Crystal; Space group; System; Theory; Remark; Result; measured
SnO2; P6222; -; HSE06@PBE; -; calculated VBM–CBM gap 3.7 eV; SnO2 (phase not stated): band gap = 3.5 eV (approximate value, undoped n-type)
Cu3Ag3Sn2; Pmm2; -1% biaxial strain parallel to (001); PBEsol; -; "distance from silver to the furthest atom in its first coordination sphere 3.054 Å; ε⊥ (normal to the (001) plane) 1.402 %"; -
anti-CdI2-type Ti2O; -; -; PBE; doubtful: it includes the strain energy of another functional's geometry; enthalpy of formation -1.8 eV/atom; -
SnC; R-3m; -; LDA; -; volume per atom 16 Å^3/atom; -